{"formula": "aniline adsorbed on amorphous SiO2 with 4.1 Si-CH3 per nm²", "case": "undissociated, 0.69 molecules/nm²", "xc": "r2SCAN+rVV10", "remark": "one small patch, and a learned potential made the glass", "net Bader charge on the adsorbate [e]": 0.03, "vacuum level shift on adsorption [eV]": 0.21}
{"formula": "NiPdSi", "sg": "P-62m", "case": "geometry optimized at the r²SCAN level", "xc": "PBEsol", "mean Fermi velocity [×10⁵ m/s]": 5.29}
{"formula": "copper", "sg": "Fm-3m", "case": "substitutional Ir on the Cu site at the 1/2⟨110⟩ edge dislocation, 1/2⟨110⟩(111) slip system, dislocation line along ⟨112⟩, one defect every 8.7 Å along the dislocation", "xc": "RPBE on PBEsol geometries", "remark": "the same calculation in r2SCAN missed its lab check", "binding energy to the dislocation (positive if they attract) [eV]": -0.01}
{"formula": "clean Ru(0001)", "case": "reaction C5H5* + H* → CpH (ligand's removal by adsorbed hydrogen; following CpH → C5H5* + H*), slab model with a 1.01 nm² lateral cell", "xc": "r2SCAN+rVV10", "remark": "not checked against measurements", "reaction energy (to the separated products) [eV]": 3.31, "reaction energy (to the adsorbed products, before desorption) [eV]": 0.64, "desorption energy of the gaseous product [eV]": 2.66}
{"formula": "bare C54-TiSi2(001) vs. a-SiO2 (4.1 OH/nm²)", "case": "initial uptake of HfCl4 after the inhibitor bis(dimethylamino)dimethylsilane (100 Pa; a full layer wherever it stays), P_prec = 10 Pa", "xc": "transition-state theory on rev-vdW-DF2//r2SCAN+rVV10 (no better than guessing on published processes)", "remark": "this method missed its lab check on sticking probabilities; first steps on ideal surfaces, not a film's selectivity; one patch of a glass that a learned potential made; the slab has a lower form; this approach missed its lab check on selectivity; uptake on SiO2 is rough; uptake on TiSi2(001) may be too high", "log10 of the uptake rate on TiSi2(001) over that on SiO2 (150 °C)": -2.5, "log10 of the uptake rate on TiSi2(001) over that on SiO2 (250 °C)": 2.2}
{"formula": "Ti(NH2)Br2/TiN(100) with mixed N/Ti termination", "xc": "optB88-vdW//rev-vdW-DF2", "remark": "the same calculation in rev-vdW-DF2 missed its lab check", "formation energy (against Ti(s), HBr(g), NH3(g) and H2(g)) [eV]": -5.67}
{"formula": "Na2Si2O5 (amorphous)", "case": "reaction Na-O + H2O → Na-OH + H-O of one molecule with one Na-O bond, at one typical 2.33 Å bond of the attacked NaO5 unit, leaving-group O attached to 1 Si and 3 Na, its other bonds at 94°, 101° and 113° to this one", "xc": "r2SCAN on r2SCAN+rVV10 geometries", "remark": "barely checked against measurements; a learned potential made the glass; other bonds change too; probably about 0.2 eV too low, to judge by coupled cluster on molecules; the search is unsure in glasses with a metal; the attacked bond doesn't fully break", "transition-state energy (relative to the free gas and the empty glass) [eV]": 0.70, "activation barrier (from the molecule's lowest state beside the bond) [eV]": 1.41}
{"formula": "the gas-phase ion-pair formation e⁻ + InMe2(acac) → InMe(acac)⁺ + CH3⁻ + e⁻", "case": "acac: acetylacetonato", "xc": "ωB97M-V//ωB97X-D3(BJ)", "remark": "not checked against measurements", "thermochemical threshold energy at 0 K [eV]": 8.55}
{"formula": "mono-H-terminated Si(100)-(2×1) (one H bonded to each dimer atom)", "case": "etch step (*Si)2(*SiH)SiH + HF(g) + H2O(g) → (*Si)(*SiH)SiHF + *SiH + H2O(g) (HF breaking the Si-Si back bond, with H2O as the proton's relay), periodic surface cell, 1.18 nm² in area", "xc": "rev-vdW-DF2//r2SCAN+rVV10", "remark": "not checked against measurements", "co-adsorption energy of both molecules before reaction (negative if bound) [eV]": -0.67, "reaction energy (from the separated reactants to the separated products) [eV]": -0.43, "reaction energy (from the separated reactants to the adsorbed products, before desorption) [eV]": -0.73, "desorption energy of the gaseous product [eV]": 0.30}
{"formula": "gaseous CClI", "case": "name: chloroiodomethylene", "xc": "PBE0-D3(BJ)//ωB97X-D3(BJ)", "vertical ionization energy [eV]": 9.13, "adiabatic ionization energy [eV]": 8.41}
{"formula": "Ir(111), with a quarter layer of O in fcc hollows (2×2)", "case": "surface Ir atom (bonded to O and 9 Ir, and to O of the adsorbate; 1.1 Å below the adsorbate-free surface's top heavy atom; one of 2 alike) beside intact adsorbed O2, coverage 0.98 per nm²", "xc": "PBEsol ΔSCF on r2SCAN+rVV10 geometries", "core-level Ir 4f7/2 binding energy (from the Fermi level, calibrated to one measured line) [eV]": 60.99, "core-level Ir 4f7/2 binding-energy shift (relative to the substrate's own line) [eV]": 0.18}
{"formula": "beta-silicon nitride", "sg": "P6_3/m", "case": "Si_i center, Cs-symmetric defect, net charge -2", "xc": "PBEsol at r2SCAN's lattice", "bond length Si-N (the shortest at the defect) [Å]": 2.268}
{"formula": "CH2* → CH* + H* on Hf/N-terminated HfN(100)", "xc": "optB88-vdW//rev-vdW-DF2", "remark": "the same calculation in rev-vdW-DF2 missed its lab check; the program warned about an electronic state", "activation barrier from the adsorbed reactant [eV]": 1.73}
{"formula": "C2H4 adsorbed on bare InP(110)", "case": "coverage 0.68 per nm², intact", "xc": "rev-vdW-DF2//r2SCAN+rVV10", "remark": "the same calculation in r2SCAN+rVV10 missed its lab check", "adsorption energy (negative if bound) [eV]": -0.48}
{"formula": "one Zr atom on defect-free freestanding single-layer 1T-PtSe2", "case": "adsorbed state, 48-atom supercell of the sheet", "xc": "r2SCAN+rVV10", "remark": "the spin state depends on the k-mesh", "highest filled level relative to the vacuum (on the atom's side) [eV]": -4.07, "lowest empty level relative to the vacuum (on the atom's side) [eV]": -3.84}
{"formula": "decomposition of adsorbed CH2CH to adsorbed CH2 and adsorbed CH on the Mo(321) surface", "xc": "harmonic transition-state theory on r2SCAN+rVV10//rev-vdW-DF2", "remark": "the same calculation in rev-vdW-DF2 missed its lab check on barriers; the barrier may be too low, as DFT didn't follow the whole path", "log10 of the forward rate constant in s⁻¹ (200 °C)": 4.9, "log10 of the forward rate constant in s⁻¹ (300 °C)": 6.5, "log10 of the forward rate constant in s⁻¹ (400 °C)": 7.6, "log10 of the backward rate constant in s⁻¹ (300 °C, per site at unit coverages)": 3.3}